Compound  Symmetry  Method  Lowest optical phonon at the zone centre (negative if imaginary) [cm⁻¹]
Hf3TaC4  P4/mmm, tetragonal  DFT-PBEsol  114.8